Ca₂H(BH₄)₃ (C2) was studied in r2SCAN, where its formation energy equals -0.4 eV per atom.
NaVO₂ (I4₁/amd) was studied in r2SCAN+U, where its formation energy equals -2.3 eV per atom.
Within r2SCAN+U, FePtF5 (P-1) is found to have a formation energy of -2.0 eV per atom.
Cs₂MgRu(CN)₆ (Fm3̄m) was studied in r2SCAN+rVV10, where its formation energy equals -0.4 eV per atom.
Mn₂ReO₆ (P4₂/mnm) was studied in r2SCAN+rVV10, where its formation energy equals -2.0 eV per atom.
Within r2SCAN+rVV10, AgRhF₆ (P1̄) is found to have a formation energy of -1.6 eV per atom.
Sc₂PtAl₃ (R3̄m) was studied in r2SCAN, where its formation energy equals -0.9 eV per atom.
C15 NbCo₂ (Fd3̄m) was studied in PBE, where its formation energy equals -0.2 eV per atom. As measured, it has a formation enthalpy of -13.7 kcal/mol (298 K).